At the PBEsol level, La3Ni2 intermetallic in Fmmm shows a density of states within about 0.4 eV of the Fermi level of 1.160 states/eV per atom and a highest zone-centre vibration of the computed cell of 113.7 cm⁻¹.
At the r2SCAN level, strontium ruthenium iron germanide (SrRuFeGe2) in F222 shows a density of states within about 0.4 eV of the Fermi level of 0.457 states/eV per atom, a spin polarisation near the Fermi level of -14.96 % and a largest spin moment on one atom of 2.661 μB.
At the vdW-DF-cx level, barium iridium cobalt boride (BaIrCoB2) in I-4m2 shows a density of states within about 0.4 eV of the Fermi level of 0.383 states/eV per atom.
At the PBEsol level, tantalum niobium carbide (Ta5NbC6) in P-62m shows a density of states within about 0.4 eV of the Fermi level of 0.564 states/eV per atom, a shear modulus (Hill average) of 83.23 GPa, a Young's modulus (Hill average) of 227.0 GPa, an elastic constant C11 of 321.3 GPa, an elastic constant C12 of 244.8 GPa and an elastic constant C13 of 217.3 GPa.
At the r²SCAN+SOC level, tantalum tungsten nitride (Ta2WN3) in P-62c shows a density of states within about 0.4 eV of the Fermi level of 0.343 states/eV per atom.
At the r²SCAN+rVV10 level, W2V2SSe7 in P3m1 shows a density of states within about 0.4 eV of the Fermi level of 0.199 states/eV per atom, a spin polarisation near the Fermi level of -21.88 % and a largest spin moment on one atom of 1.075 μB.
At the HSE06 level, Sc2Mn2RuSn in C2/m shows a density of states within about 0.4 eV of the Fermi level of 0.381 states/eV per atom, a spin polarisation near the Fermi level of -31.56 %, a largest spin moment on one atom of 4.210 μB and an energy of mixing from Sc2Ru3Sn and Sc2Mn3Sn in the P-3m1 structure of 0.679 meV/atom.
According to r²SCAN+rVV10, Au3CoNi2O6 in C2/m (remark: not the ground state) has a density of states within about 0.4 eV of the Fermi level of 0.422 states/eV per atom, a spin polarisation near the Fermi level of 56.21 % and a largest spin moment on one atom of 1.235 μB.
At the BEEF-vdW level, In4AuSb5 in Imm2 shows a density of states within about 0.4 eV of the Fermi level of 0.464 states/eV per atom.
According to r2SCAN, Pb2GeSi in I212121 has a density of states within about 0.4 eV of the Fermi level of 0.177 states/eV per atom.
According to r2SCAN, Heusler InAg2Y has a density of states within about 0.4 eV of the Fermi level of 0.338 states/eV per atom.
According to r²SCAN+D3(BJ)-ATM, rhodium platinum copper telluride (RhPtCu2Te8) in C2/m has a density of states within about 0.4 eV of the Fermi level of 0.403 states/eV per atom.
At the LDA level, Sc2CuAg in P4/mmm shows a density of states within about 0.4 eV of the Fermi level of 0.921 states/eV per atom.
According to r²SCAN+D3(BJ), 4Hb-TaS2 (-1.5% isotropic strain within the (11-20) plane) has a density of states within about 0.4 eV of the Fermi level of 0.501 states/eV per atom, an energy relative to the unstrained cell of 3.489 meV/atom and a mean in-plane stress, positive in tension of -1.994 GPa.
At the PBEsol level, rutile VO2 in P42/mnm shows a density of states within about 0.4 eV of the Fermi level of 0.546 states/eV per atom, a spin polarisation near the Fermi level of 68.38 %, a highest zone-centre vibration of the computed cell of 696.3 cm⁻¹ and a largest spin moment on one atom of 0.860 μB.
At the HSE06 level, ZrNbAl in I4/mmm shows a density of states within about 0.4 eV of the Fermi level of 0.663 states/eV per atom and a highest zone-centre vibration of the computed cell of 332.7 cm⁻¹.
According to r2SCAN, Au4Sc2YLaSi4 in C2/m has a density of states within about 0.4 eV of the Fermi level of 0.428 states/eV per atom.
At the r2SCAN level, NbMo3V8 intermetallic in P-4m2 shows a density of states within about 0.4 eV of the Fermi level of 0.624 states/eV per atom, a highest zone-centre vibration of the computed cell of 426.8 cm⁻¹ and an energy of mixing from NbV2 and MoV2 in the Fd-3m structure of -20.25 meV/atom.
At the LDA level, MgTi2CSn in P4/mmm shows a density of states within about 0.4 eV of the Fermi level of 0.755 states/eV per atom.
According to MGGAC, Sc6Bi2PS3 in C2/m has a density of states within about 0.4 eV of the Fermi level of 0.412 states/eV per atom.
According to PBEsol+SOC, niobium vanadium fluoride (NbVF6) in I4/mmm has a density of states within about 0.4 eV of the Fermi level of 0.520 states/eV per atom, a largest spin moment on one atom of 2.276 μB and a largest orbital moment on one atom, in size of 0.121 μB.
At the LDA level, Sr8Co3Ru intermetallic in Pm-3m shows a density of states within about 0.4 eV of the Fermi level of 1.846 states/eV per atom, a spin polarisation near the Fermi level of -49.15 % and a largest spin moment on one atom of 0.742 μB.
At the TM level, hafnium zirconium titanium nitride (Hf2Zr3TiN6) in P-62m shows a density of states within about 0.4 eV of the Fermi level of 0.303 states/eV per atom.
At the PBEsol level, BiSn3Al2Au4Sb2 in I-42m (with the lattice vectors of Au4In2Sn3BiSb2) shows a density of states within about 0.4 eV of the Fermi level of 0.421 states/eV per atom.